First-principles data

Compound & Symmetry & Theory & Result & measured \\
\hline
Ta2Pb & I4/mmm & r2SCAN meta-GGA & mass per unit volume 15.94 g/cm^3; average distance from each atom to its closest neighbor 2.911 angstrom; unit-cell parameter a 3.578 angstrom; c 9.263 angstrom; average nearest-neighbor distance at the 10-coordinate Pb site 3.010 angstrom & - \\
simple cubic P & - & r2SCAN+D3(BJ) & mass per unit volume 3.640 g/cm^3; average distance from each atom to its closest neighbor 2.418 angstrom; unit-cell parameter a 2.418 angstrom; d_avg (P site to first-shell neighbours) 2.418 angstrom & P (phase not stated): density = 1.82 g/cm³ (300 K) \\